[SevenNet-0 (machine-learned potential)] tetragonal Ba3GaO5 in I4/mcm, N substituting for O (14-fold site), 1 out of 20: energy of substitution = 4.6 eV
[optB88-vdW] triclinic As2CuMn2O8 in P-1: maximum site-projected spin moment = 4.463 μ_B
[mBEEF] tetragonal Pd2TaZn in P4/mmm, (110) surface plane, 8.0 Å thick film: E_vac − E_F = 4.5 eV
[PBEsol+DMFT] hexagonal CoGeNi in P-62m: highest long-lived on-site d-electron moment in the paramagnetic (PM) phase = 0.314 μ_B, largest instantaneous d-shell moment m_inst = 1.418 μ_B, ratio of the quasiparticle effective mass to the band mass = 1.608
[vdW-DF-cx] AlMo, thin film exposing the (100) face, ~8 Å thick, outermost Al replaced by Pt: E_vac − E_F = 3.9 eV
[HSE06+D3] orthorhombic Ga2Te5 in Cmc21, free-standing 2D crystal, 1-layer: ⟨d_NN⟩ = 2.657 Å, thickness excluding van der Waals radii = 4.028 Å, lattice parameter a = 4.149 Å, lattice parameter b = 16.19 Å
[HSE06+D3(BJ)] Hf4ZrS5Se5 in Cm, P substituting for Se (site 5 of 5), 1 in 10: energy of substitution = 2.6 eV
[PBEsol] monoclinic CLa6O5 in C2/m, (010) surface plane, 10.9 Å thick film: E_vac − E_F = 2.5 eV
[HISS] Pd5CuGa6 in Cmmm, (010) surface, 19.5 Å film: E_vac − E_F = 4.8 eV
[r2SCAN] V2W3CN4 in Amm2, O substituting for N (site 3 of 4), 1 in 20 (remark: doubtful: the average over energy may be far from the value at the Fermi level itself, and can even change the other way): mean density of states in a window of roughly ±0.4 eV centred on E_F = 0.399 states/eV per atom
[HSE03] B5P2AsBiSb in P1: compression modulus = 133 GPa
[r2SCAN+rVV10] orthorhombic In5NiPd6 in Immm, (001) surface plane, 19.4 Å thick film: E_surf = 1.1 J/m^2